First-principles data

With GFN1-xTB (tight binding), we obtain for B₂AsP (P-4m2, #115) (4/4 SL) a conduction-band effective mass of 0.36 m0.

Calculations on cubic CaGeO₃ perovskite with HSE06 yield a conduction-band effective mass of 0.24 m0.

With rSCAN, we obtain for Ba₂MoWO₈ (I-4, #82) (1/1 SL) (remark: doubtful: the result may have an error that comes from the set-up or the analysis) a conduction-band effective mass of 2.28 m0.

Calculations on SrO₂ (C2/c, #15) with r²SCAN yield a conduction-band effective mass of 1.05 m0.

With r2SCAN+rVV10, we obtain for ordered GeS₀.₂₅Se₀.₇₅ (Pm, #6) a conduction-band effective mass of 0.27 m0.

With r2SCAN+D3(BJ), we obtain for TiPt₂S₆ (R-3, #148) a conduction-band effective mass of 1.44 m0.

With AM05, we obtain for K₆OSeS (P3m1, #156) (1/1 SL) a conduction-band effective mass of 0.32 m0.

With PBEsol, we obtain for Be₄IrAl (F-43m, #216) a conduction-band effective mass of 0.21 m0.

Calculations on Sn2Ge2SSe3 (Pm) (2 + 2 superlattice) with LDA yield a conduction-band effective mass of 0.35 m0.

Calculations on In₃GaTeSeS₂ (Pm, #6) (2/2 SL) with PBEsol yield a conduction-band effective mass of 0.47 m0.

With PBEsol, we obtain for ZnSiSbAs (C2, #5) (3/3 SL) a conduction-band effective mass of 0.06 m0.

Calculations on Mg2Zn2S2SeTe (Pmm2) (1 + 1 superlattice) with GLLB-SC yield a conduction-band effective mass of 0.22 m0.

Calculations on PbSnSSe (Cm, #8) with GLLB-SC yield a conduction-band effective mass of 0.26 m0.

Calculations on AcHFI (R3m, #160) with rVV10 yield a conduction-band effective mass of 0.90 m0.

Calculations on Be₄CoAl (F-43m, #216) with LMBJ (remark: doubtful: the gap is so narrow that the bands may be inverted) yield a conduction-band effective mass of 3.81 m0.

Calculations on RuPSe (P2₁/c, #14) with PBEsol yield a conduction-band effective mass of 1.31 m0.

Calculations on Si₂Ge₂N₄SO (Cm, #8) (1/1 SL) with PBEsol yield a conduction-band effective mass of 0.42 m0.

Calculations on Ca₂Pb₄Te₃Se₃ (Pmmm, #47) (1/1 SL) with PBEsol yield a conduction-band effective mass of 0.19 m0.

With r2SCAN+D3(BJ), we obtain for USbAsO6 (Cm) (1 + 1 superlattice) (remark: doubtful) a conduction-band effective mass of 6.51 m0.

With mBEEF, we obtain for Sr4BiSbBr2 (P2/m) (1 + 1 superlattice) (remark: doubtful) a conduction-band effective mass of 0.29 m0.

With PBEsol, we obtain for MgSnSbAs (Cc) (remark: doubtful: the gap is so narrow that the bands may be inverted) a conduction-band effective mass of 0.04 m0.

Calculations on Ca₂LaScCu₂Se₆ (Pm, #6) (1/1 SL) with SG4 (remark: doubtful) yield a conduction-band effective mass of 0.57 m0.

With SCAN+rVV10, we obtain for wolframite-type MgMoO₄ (P2/c, #13) a conduction-band effective mass of 1.81 m0.

Calculations on LiScS2 (P3m1) with PBEsol yield a conduction-band effective mass of 0.62 m0.

Calculations on LiNaNb₂Se₆ (Amm2, #38) with PBEsol yield a conduction-band effective mass of 0.59 m0.

Calculations on CdI2-type PtO₂ with EV93 yield a conduction-band effective mass of 0.97 m0.

With LDA, we obtain for LiSeAsS (Pm) (remark: doubtful: the gap is so narrow that the bands may be inverted) a conduction-band effective mass of 0.07 m0.

Calculations on Y₂TaNbO₈ (P2/c, #13) (2/2 SL) with PBEsol yield a conduction-band effective mass of 2.13 m0.

Calculations on NaCaCl₃ (R3c, #161) with PBEsol yield a conduction-band effective mass of 0.41 m0.

With HSE06, we obtain for ScSeF (P4/nmm, #129) a conduction-band effective mass of 0.44 m0.

With PBEsol, we obtain for wurtzite MgS (P6₃mc, #186) a conduction-band effective mass of 0.25 m0.

With r²SCAN, we obtain for MgPbP₂ (I-42d, #122) a conduction-band effective mass of 0.10 m0.